Computed values

PET-OMat-S (machine-learned potential) gives Sr2Zr2Bi3Cl3 (No. 38) (remark: without LO-TO splitting) a highest optical phonon frequency at Γ of 253 cm-1.
DFT-LDA predicts that Nb2Si3C4Ge (No. 160) has a density of electronic states g(E) within roughly 0.2 eV on either side of the Fermi level of 0.510 states/eV per atom.
DFT (PBEsol) gives Nb4VCr2N7 (No. 12) (remark: doubtful) a cell volume per atom of 10 A^3/atom.
PBE+D3(BJ) gives 1T-VSe2 (lattice fixed to that of PtSe2) an average nearest-neighbor distance of 2.526 Å and a ⟨d⟩ from the V site to its 6 NNs of 2.526 Å.
MACE-MPA-0+D3(BJ) (machine-learned potential) gives ordered BaSe0.5S0.5 (No. 123) a cell volume per atom of 34 A^3/atom.
HSE06@PBE predicts that 6H-SiC (P63mc) (+2.4% biaxial strain in the (11-20) plane, other dimensions held) has a calculated smallest direct gap of 4.061 eV. Experiment gives unstrained SiC (3C, F-43m) a smallest direct gap of 6.0 eV (298 K).
DFT (PBE) gives AgInBi2 (No. 71) a first-shell Bi bond distance (max.) of 3.541 Å.
DFT-LDA predicts that BiSb (No. 11) has a compression modulus of 43 GPa.
DFT (PBE) predicts that Cd6S5Te (No. 156) has a ΔHf of -0.6 eV per atom.
HSE06 hybrid DFT predicts that Rb2PbO3 (No. 63) has a calculated smallest direct gap of 2.813 eV.
DFT (PBEsol) predicts that Pb2BiTaO6 (No. 123) has a ΔHf of -1.5 eV per atom.
DFT (PBE) gives ScIn2AlN4 (No. 99) (remark: without LO-TO splitting) a highest optical phonon frequency at Γ of 724 cm-1.
WC gives LaFe3Sn2 (P6/mmm) (+1.6% biaxial strain in the (0001) plane) a magnetization M of 1.1 Bohr magnetons per atom.
DFT (PBEsol) predicts that TlGaPAs (No. 156) (uniaxial [0001] strain of +1%) (remark: doubtful) has a density of electronic states g(E) within roughly 0.2 eV on either side of the Fermi level of 0.048 states/eV per atom.
DFT (PBE) gives V3C2F (No. 115) (-1.2% isotropic strain within the (001) plane) a lattice parameter along the a axis of 2.744 Å, a length of lattice vector c of 8.156 Å, a calculated density of 5.295 g cm⁻³, an average nearest-neighbor distance of 2.098 Å, a shortest V–X distance (X in the first shell) of 2.057 Å and a first-shell V bond distance (max.) of 2.216 Å.
rSCAN predicts that Sr2ZrNbO6 (No. 123) has a density of electronic states g(E) within roughly 0.2 eV on either side of the Fermi level of 0.207 states/eV per atom.